Ag2Co2AlGaO6 (space group Pmm2) by DFT (PBE) (remark: not the ground state; doubtful: the cell and its end members may not have kept one structure) → enthalpy of mixing ΔH_mix from the Pmn21 end members AgCoGaO3 and AgCoAlO3 4.034 meV per atom